Computed values

Q: What does GGA-PBEsol give for TaBiV$_{2}$O$_{10}$ in No. 75 (fixed TaNbV$_{2}$O$_{10}$ cell)?
A: The mean nearest-neighbour distance is 1.770 Å and the mean Bi-site bond distance (CN = 6) is 2.073 Å.

Task: estimate the r2SCAN meta-GGA result for HCoO$_{2}$ in No. 31 (fixed HFeO$_{2}$ cell).
Answer: mean nearest-neighbour distance 1.426 Å and mean Co-site bond distance (CN = 6) 2.036 Å

Q: What does GGA-PBEsol give for Cu4In3ScO8 in P2/m (on the lattice of Cu4In3GaO8)?
A: The mean nearest-neighbour distance is 1.895 Å and the mean Sc-site bond distance (CN = 6) is 2.108 Å.

Q: What does GGA-PBEsol give for MnRuP$_{2}$ in No. 11 (-4.5% biaxial strain in (100), no Poisson relaxation)?
A: The mean nearest-neighbour distance is 2.231 Å, the shortest Mn nearest-neighbour distance is 2.212 Å and the longest Mn bond length in the first coordination shell is 2.258 Å.

Task: estimate the GGA-PBE result for L12 MnNi$_{3}$ in No. 221 (+2% strain along [111], no Poisson relaxation).
Answer: mean nearest-neighbour distance 2.521 Å, shortest Mn nearest-neighbour distance 2.521 Å and longest Mn bond length in the first coordination shell 2.555 Å

Q: What does GGA-PBEsol give for NiPdSi$_{2}$ in No. 11 (fixed PtPdSi$_{2}$ cell)?
A: The mean nearest-neighbour distance is 2.390 Å and the mean Ni-site bond distance (CN = 10) is 2.616 Å.

Task: estimate the GGA-PBEsol result for BaAg$_{2}$S$_{2}$ in No. 164 (+3% biaxial strain in (10$\bar{1}$0), no Poisson relaxation).
Answer: mean nearest-neighbour distance 2.749 Å, shortest S nearest-neighbour distance 2.647 Å and longest S bond length in the first coordination shell 2.678 Å

Task: estimate the GGA-PBE result for Ag$_{2}$Tl$_{2}$AsCl in No. 31 (+2% strain along [001], no Poisson relaxation).
Answer: mean nearest-neighbour distance 2.705 Å, shortest Ag nearest-neighbour distance 2.433 Å and longest Ag bond length in the first coordination shell 2.745 Å

Task: estimate the GGA-PBEsol result for ScTaFe$_{2}$ in No. 225 (fixed TiTaFe$_{2}$ cell).
Answer: mean nearest-neighbour distance 2.575 Å and mean Sc-site bond distance (CN = 8) 2.575 Å

Task: estimate the PBE+D3(BJ) result for W$_{3}$VS$_{8}$ in No. 44 (+1% strain along [100], no Poisson relaxation).
Answer: mean nearest-neighbour distance 2.382 Å, shortest W nearest-neighbour distance 2.381 Å and longest W bond length in the first coordination shell 2.412 Å

Task: estimate the GGA-PBEsol result for HgZrH$_{6}$ in No. 166 (remark: doubtful).
Answer: mean nearest-neighbour distance 2.012 Å

Q: What does r2SCAN meta-GGA give for stannite-type Cu$_{2}$ZnGeTe$_{4}$ (+1% biaxial strain in (001), no Poisson relaxation)?
A: The mean nearest-neighbour distance is 2.597 Å, the shortest Zn nearest-neighbour distance is 2.688 Å and the longest Zn bond length in the first coordination shell is 2.688 Å.

Q: What does GGA-PBE give for a sheet of Ga2SbPSe6?
A: The mean nearest-neighbour distance is 2.452 Å, the separation of the outermost nuclei along the surface normal is 3.632 Å, the length of lattice vector a is 6.643 Å and the mean Ga-site bond distance (CN = 6) is 2.662 Å.

Q: What does GGA-PBE give for ilmenite-type manganese metastannate in No. 148 (+3% biaxial strain in (0001), no Poisson relaxation)?
A: The mean nearest-neighbour distance is 2.127 Å, the shortest Sn nearest-neighbour distance is 2.118 Å and the longest Sn bond length in the first coordination shell is 2.181 Å.

Task: estimate the rev-vdW-DF2 result for Pb$_{3}$TeO$_{6}$ in No. 63 (fixed Pb$_{3}$SeO$_{6}$ cell).
Answer: mean nearest-neighbour distance 2.072 Å and mean Te-site bond distance (CN = 4) 1.853 Å

Task: estimate the GGA-PBEsol result for a freestanding sheet of platinum diselenide.
Answer: mean nearest-neighbour distance 2.499 Å, separation of the outermost nuclei along the surface normal 2.593 Å, length of lattice vector a 3.700 Å and mean Pt-site bond distance (CN = 6) 2.499 Å